DFT results

When PbSe3Ti (Pm-3m) is calculated with r²SCAN, the mass per unit volume is 6.553 g/cc, the average nearest-neighbor distance ⟨d_NN⟩ is 2.705 Å, the lattice parameter a is 4.996 Å and the ⟨d_NN⟩ (Se site, 2-fold coordination) is 2.498 Å.